Calculations on an atomically thin sheet of In2TlI3 with DFT-HSE06 (remark: doubtful: it includes the strain energy of another functional's geometry) yield an E_mix (reference: InI and TlI sheets of the same type) of 0.738 meV per atom.